| Crystal | Symmetry | Case | Functional | Volume [Å³/atom] |
|---|---|---|---|---|
| ordered Si0.5Ge0.5 | Pm, #6 | +0.8% [010] uniaxial strain | SevenNet-0 (machine-learned potential) | 22 |
| WTaCSi | R3m, #160 | - | GGA-PBEsol | 13 |
| ordered Ge0.25Si0.75 | C2/m, #12 | P = 3 GPa | r²SCAN | 20 |
| LiCuTi4S8 | F-43m | +1% uniaxial strain along [111] | GFN1-xTB (tight binding) | 17 |
| NaMoO3 | R-3c, #167 | R3c starting geometry | PET-MAD-S 1.6 (machine-learned potential) | 11 |
| L10 NiPd | P4/mmm, #123 | - | MEAM (force field) | 13 |
| ordered Si0.5Sn0.5 | I-4m2, #119 | - | GGA-PBEsol | 21 |
| Ca2Zn3O5 | R3m, #160 | - | GGA-PBEsol | 14 |